Calculations on interstitial H in ZnAlSbTe (space group R3m) with the study of a defect (r2SCAN+rVV10, against HSE06's band edges) yield a ΔEf of the defect at midgap under optimal growth conditions for its formation of 1.73 eV.

Calculations on a tetragonal Mg3MoO12S2(103) slab (space group I41/amd) with DFT-r2SCAN yield an IP of 7.31 eV.

Calculations on Bi4SnTe7 (space group P-3m1) with rev-vdW-DF2 yield a mass density of 7.44 g/cm^3 and a decomposition energy ΔEd (compound minus competing phases) of 1 meV atom⁻¹.

With DFT-r2SCAN, we obtain for cubic AlFe2Si (space group Fm-3m) (remark: the magnetic order is undecided) a total magnetic moment per atom of 0.09 μ_B/atom.

Calculations on K2Na2TlHg2VS8 (space group P2) with r2SCAN+rVV10 yield a formation energy per atom of -0.86 eV/atom.

Calculations on monoclinic Al38N39V (space group Cm) with DFT-r2SCAN yield a compression modulus of 209 GPa.

With r2SCAN+rVV10, we obtain for NiAs-type TeZr a formation energy per atom of -0.99 eV/atom.

Calculations on orthorhombic InLiMg2Te4 (space group Pmn21) (nonmagnetic calculation) with r2SCAN+rVV10 yield a mass density of 4.26 g/cm^3 and a cohesive energy of 3.12 eV/atom.

Calculations on triclinic B12Cs2F48Mg5 (space group P-1) with DFT-r2SCAN yield a mass density of 2.25 g/cm^3, a decomposition energy ΔEd (compound minus competing phases) of 13 meV atom⁻¹ and a cohesive energy of 5.16 eV/atom.

In experiments on GaLiO2 (orthorhombic, class 2mm, Pna21), the density is 4.19 g/cm³. With r2SCAN+rVV10, we obtain for orthorhombic GaLiO2 (space group Pbam) a mass density of 4.25 g/cm^3 and a cohesive energy of 4.83 eV/atom.

Calculations on rhombohedral Br6Cs2NaY (space group R-3m) with r2SCAN+U, at the ground state's structure yield a Ce(III) 5d level depth below EC (est.) of 1.18 eV.

Calculations on hexagonal AlB4V (space group P6/mmm) with DFT-r2SCAN yield a total magnetic moment per atom of 0.00 μ_B/atom.